Simulation summary

We ran SevenNet-l3i5+D3(BJ) (machine-learned potential) on Al₂Cd₂Se₅ (P3̄m1) and found that its lowest zone-center optical phonon frequency (negative if imaginary) is 34.70 cm-1.